First-principles data

SnSi2O6 (C2, monoclinic) by r²SCAN, under hydrostatic pressure -> bulk modulus K under hydrostatic loading 32 GPa